When an In atom (bonded to 5 O; 3.24 Å from the defect) at interstitial H (charge -1; as H on metal; nearest metals Zn at 1.8 Å, In at 1.9 Å, Zn at 2.7 Å, Ga at 2.7 Å and In at 2.8 Å) in a-InGaZnO4 (low density, 5.24 g/cc) is calculated with HSE06 on r2SCAN geometries (remark: such values missed their lab check, which had only other elements; a learned potential made the glass; usually not the lowest form at this charge; includes a lasting rearrangement of the glass), the ¹¹⁵In NQCC (C_Q) is 234 MHz.